DFT results

[HSE06 ΔSCF on r2SCAN geometries] low-density a-InGaZnO4 (ρ = 5.53 g/cm³), Zn atom (neighbours O at 1.93, 1.95, 1.98 and 2.00 Å; nearest metal Ga at 2.72 Å), defect-free, quenched sample 7 (remark: not checked against measurements; a learned potential made the glass): core-level Zn 2p binding-energy shift (relative to its element's mean in the defect-free film) = 0.04 eV
[transition-state theory on r2SCAN+rVV10] a single Mo adatom on Mo(110) with Mg in a quarter of its top layer (remark: not checked against measurements; the added element's arrangement is assumed): rate per path of hopping in the easiest direction (25 °C) = 2.1e-17 s⁻¹, rate per path of hopping in the easiest direction (100 °C) = 2e-11 s⁻¹, rate per path of hopping in the easiest direction (250 °C) = 0.00014 s⁻¹, rate per path of hopping in the easiest direction (400 °C) = 0.83 s⁻¹
[PBEsol ΔSCF on r2SCAN+rVV10 geometries] amorphous Al2O3 with 7.2 F atoms/nm², Cl atom (bonded to Ta; Cl-Ta 2.26 Å; one of 2 alike) of intact adsorbed TaCl5, coverage 0.90 per nm² (remark: its lab check passed, but had no case like this; one small patch, and a learned potential made the glass; the surface is metastable, as it has a lower form; a bond of the surface opens): core-level Cl 2p3/2 binding energy (from the vacuum level of the adsorbate-free surface, calibrated to one measured line) = 205.57 eV
[PBEsol] rock-salt-structured MgO with Mg-site Be substitution (4 in 16 f.u.), one quasi-random cell, (111) film at -2% biaxial strain, space group P1, pseudocubic axes a ≤ b ≤ c, single domain at 0 K and fixed strain (remark: not checked against measurements; for one orientation of the dopants; r2SCAN+rVV10 misses the rise in permittivity seen in real (Be,Mg)O films): permittivity between fields of ±1 MV/cm (normal to the film) = 10.7, polarization induced by 1 MV/cm (normal to the film, in the stiffer sense) = 0.86 μC/cm², energy density stored at 1 MV/cm (normal to the film, in the stiffer sense) = 0.42 J/cm³
[r2SCAN+rVV10] O on Se's site in free-standing monolayer 2H-MoSe2: most stable charge with Fermi level in mid gap = 0.00 e
[rev-vdW-DF2] adsorbed F atom on suspended monolayer GeS with the puckered, black-phosphorus-like structure (remark: not checked against measurements): binding energy of the free neutral atom to the sheet (positive if bound) = 3.47 eV
[harmonic transition-state theory on r2SCAN+rVV10//rev-vdW-DF2] the reaction Ru(dmbd)(CO)2* → Ru(CO)2* + dmbd* on Ru(10-15), dmbd: 2,3-dimethylbutadiene (remark: the same calculation in rev-vdW-DF2 missed its lab check on barriers; a bond is so stretched that an adsorbate may be little more than its pieces): log10 of the forward rate constant in s⁻¹ (200 °C) = 7.1, log10 of the forward rate constant in s⁻¹ (300 °C) = 8.0, log10 of the forward rate constant in s⁻¹ (400 °C) = 8.7
[RPBE on r2SCAN geometries] TiSi2 (space group Fddd), Li-for-Ti substitution, rich limits set by the pure elements or spontaneous vacancies, ignoring other compounds (remark: not checked against measurements): solution energy (Ti-rich, Li from bulk Li) = 2.58 eV, solution energy (Si-rich, Li from bulk Li) = 1.03 eV